How well do first-principles methods describe CeCo3B2 (P6/mmm)?

Lattice constant a. Calculations give 5.025 Å with r²SCAN, 4.973 Å with GGA-PBEsol, 5.109 Å with r2SCAN+rVV10, 4.992 Å with vdW-DF-cx, 4.976 Å with revPBE+D3, 4.937 Å with LDA, 5.232 Å with PBE0, 5.232 Å with LAK, 5.071 Å with rVV10, 4.991 Å with PBE+D3, 5.037 Å with GGA-PBE, 5.07 Å with RPBE, 5.045 Å with optB88-vdW and 5.234 Å with HSE. Experiment gives 5.057 Å (298 K) and 5.058 Å (298 K).

Band gap. Calculations give 0.00 eV with LDA, 0.00 eV with WC, 0.00 eV with GGA-PBE, 0.00 eV with SOGGA, 0.00 eV with PBEsol+SOC, 0.00 eV with GAM, 0.00 eV with r²SCAN, 0.00 eV with LAK and 0.00 eV with GGA-PBEsol. In the lab it is 0 eV (a metal, no gap).

Lattice constant c. Calculations give 3.082 Å with vdW-DF2, 3.019 Å with optB88-vdW, 3.038 Å with rVV10, 2.889 Å with r2SCAN+rVV10, 2.905 Å with MS2, 3.007 Å with optB86b-vdW, 3.017 Å with GGA-PBE, 2.956 Å with LDA, 2.861 Å with HSE06+D3, 2.953 Å with LAK, 2.974 Å with r²SCAN, 2.988 Å with GGA-PBEsol, 2.948 Å with HSE and 2.934 Å with PBE0. Measurements give 3.036 Å (298 K).